Simulation summary

crystal	system	theory	remark	harmonic wavenumber (intensity-weighted mean) [cm-1]	anharmonic wavenumber (Morse estimate) [cm-1]	harmonic wavenumber with D in place of H [cm-1]
(101)-oriented alpha-cristobalite SiO2 with 4.9 surface NH2 sites per nm²	band of the symmetric N-H stretch of NH2 bonded to Si (2 modes per cell) at the reacting site after the step N-H* + HfCl4 → N-HfCl3* + HCl, 1.6 nm² cell	r2SCAN+rVV10	such values missed their lab check in r2SCAN+rVV10; one of several forms of this termination; the product may have lower forms	3479	3321	2518